Calculated properties

(01-12)-oriented AlSi7C7N surface (space group R3m, No. 160)
functional: r²SCAN
remark: may be polar
surface energy: 3.14 J/m²